DFT results

CdAlSbS (space group R3m) was studied in MACE-MPA-0 (machine-learned potential), where its volume equals 27.9 Å³ per atom.

Within SOGGA, ordered Sc₀.₂₅In₀.₂₅Al₀.₅N (space group R3̄m, No. 166) is found to have a lowest optical phonon at the zone centre (negative if imaginary) of 117.3 cm⁻¹, a mean electronic relative permittivity of 7.698, a long-wavelength refractive index (mean over directions) of 2.775 and a birefringence (extraordinary less ordinary index) of 0.023.